First-principles data

amorphous indium-zinc oxide (2:1 In:Zn), In atom (with a share of the trapped electrons; neighbours O at 2.13, 2.18 and 2.23 Å; H at 2.41 Å; nearest metal Zn at 2.83 Å; 1.41 Å from the defect) at an O vacancy with one H 2.8 Å away (charge -1; as H on metal; the missing O was bonded to 3 In; the metals nearest to the vacant site are In at 1.4 Å, Zn at 2.0 Å, Zn at 2.4 Å, In at 2.5 Å and Zn at 3.2 Å) by HSE06 ΔSCF on r²SCAN geometries (remark: not checked against measurements; a learned potential made the glass; the structure isn't a minimum in HSE06; it may ionize in a larger cell; metals trap two of the electrons, and in HSE06 such forms are almost never as stable as charge +1; without the cell's charged background, about 0.2 eV higher per unit of positive charge) → indium 3d core-level binding energy minus its mean value in the film without defects -0.08 eV